First-principles data

WTe2 (Pnma) | DFT-LDA | cell volume per atom: 24.8 Å³ per atom